{"formula": "tetragonal tungsten silicide", "sg": "I4/mmm", "case": "ion: H, by: interstitial, directions: 1", "xc": "r2SCAN (on a learned potential's structures, which DFT didn't relax again where its forces were small, with any size correction from that potential's own relaxations)", "migration barrier for interstitial H along the easiest path [eV]": 0.32}
{"formula": "Al4V2O9", "sg": "P-3c1", "xc": "r2SCAN+U (on a learned potential's structures, which DFT didn't relax again where its forces were small, with any size correction from that potential's own relaxations)", "migration barrier for interstitial H along the easiest path [eV]": 0.79}
{"formula": "tetragonal lanthanum orthovanadate", "sg": "I41/amd", "case": "ion: H, by: interstitial, directions: 1", "xc": "r2SCAN (on a learned potential's structures, which DFT didn't relax again where its forces were small, with any size correction from that potential's own relaxations)", "remark": "here with no correction for the supercell's size", "migration barrier for interstitial H along the easiest path [eV]": 0.36}
{"formula": "vanadium(IV) telluride", "sg": "C2/m", "case": "ion: H, by: interstitial, directions: 1", "xc": "r2SCAN+rVV10 (on a learned potential's structures, which DFT didn't relax again where its forces were small, with any size correction from that potential's own relaxations)", "migration barrier for interstitial H along the easiest path [eV]": 0.12}
{"formula": "MgMn2O3", "sg": "P-3m1", "case": "ion: H, by: interstitial, directions: 1", "xc": "r2SCAN+U (on a learned potential's structures, which DFT didn't relax again where its forces were small, with any size correction from that potential's own relaxations)", "migration barrier for interstitial H along the easiest path [eV]": 0.39}
{"formula": "hexagonal InGaO3", "xc": "r2SCAN (on a learned potential's structures, which DFT didn't relax again where its forces were small, with any size correction from that potential's own relaxations)", "migration barrier for interstitial H along the easiest path [eV]": 0.29}
{"formula": "Al3VO6", "sg": "C2/c", "xc": "r2SCAN+U (on a learned potential's structures, which DFT didn't relax again where its forces were small, with any size correction from that potential's own relaxations)", "migration barrier for interstitial H along the easiest path [eV]": 1.17}